Computed values

According to transition-state theory on r2SCAN+rVV10, the reaction Mo(CO)6 → Mo(CO)5* + CO on a-SiO2 with an OH site density of 4.1 sites/nm² (1.45 nm² supercell, gas pressure 10 Pa) (remark: this method missed its lab check on sticking probabilities; one patch of a glass that a learned potential made; the slab has a lower form) has an Arrhenius activation energy for reaction from the adsorbed state (250 °C) of 1.11 eV, a log10 of the forward prefactor in s⁻¹ at 250 °C, with the adsorbed state as the initial state of 13.3, a decadic logarithm of the rate coefficient in s⁻¹ for reaction out of the adsorbed state at 250 °C of 2.5, a log10 kr (reverse reaction, kr in s⁻¹) at 250 °C of 9.4 and a log10 of the reaction probability per surface collision at 250 °C of -8.8.